DFT results

Calculations on PbGeF6 (space group R-3) with r2SCAN shifted to the HSE06 gap + SOC yield a zero-frequency electronic refractive index of 1.58, an electronic dielectric constant of 2.50, a refractive index at 589 nm of 1.60, a double refraction at long wavelengths of 0.000, an optical birefringence at 589 nm of 0.001 and an Abbe no. of 46.
With r2SCAN shifted to the HSE06 gap, we obtain for Au3AsS3 (space group R3c) a zero-frequency electronic refractive index of 2.90, an electronic dielectric constant of 8.39, a refractive index at 589 nm of 3.22, a double refraction at long wavelengths of 0.029, an optical birefringence at 589 nm of 0.069 and an optical absorption edge at 1 μm⁻¹ (direct transitions only) of 2.68 eV.
Calculations on C13H9CoNO5 (space group C2/c) with r2SCAN+rVV10 shifted to the HSE06 gap yield a zero-frequency electronic refractive index of 1.74, an electronic dielectric constant of 3.01, a refractive index at 589 nm of 1.78, a double refraction at long wavelengths of 0.115, an optical birefringence at 589 nm of 0.134 and an Abbe no. of 19.
Calculations on Ba3SiAs4 (space group Pnma) with r2SCAN+rVV10 shifted to the HSE06 gap yield a zero-frequency electronic refractive index of 3.35, an electronic dielectric constant of 11.3, a refractive index at 589 nm of 4.20, a double refraction at long wavelengths of 0.423, an optical birefringence at 589 nm of 0.901 and an optical absorption edge at 1 μm⁻¹ (direct transitions only) of 1.74 eV.
With r2SCAN+rVV10 shifted to the HSE06 gap, we obtain for BaSiSe3 (space group C2/m) a zero-frequency electronic refractive index of 2.39, an electronic dielectric constant of 5.71, a refractive index at 589 nm of 2.53, a double refraction at long wavelengths of 0.145, an optical birefringence at 589 nm of 0.176 and an Abbe no. of 13.
With r2SCAN+U shifted to the HSE06 gap, we obtain for LiEuNiF6 (space group P-31c) a zero-frequency electronic refractive index of 1.52, an electronic dielectric constant of 2.31, a refractive index at 589 nm of 1.54, a double refraction at long wavelengths of 0.024, an optical birefringence at 589 nm of 0.032 and an Abbe no. of 28.
Calculations on Pd2US4 (space group I4_1/a) with r2SCAN shifted to the HSE06 gap yield a zero-frequency electronic refractive index of 3.29, an electronic dielectric constant of 10.8, a refractive index at 589 nm of 3.79, a double refraction at long wavelengths of 0.357, an optical birefringence at 589 nm of 0.452 and an optical absorption edge at 1 μm⁻¹ (direct transitions only) of 1.57 eV.
Calculations on Ba2EuPuO6 (space group P2_1/c) with r2SCAN shifted to the HSE06 gap yield a zero-frequency electronic refractive index of 2.04, an electronic dielectric constant of 4.15, a refractive index at 589 nm of 2.11, a double refraction at long wavelengths of 0.053, an optical birefringence at 589 nm of 0.084 and an Abbe no. of 13.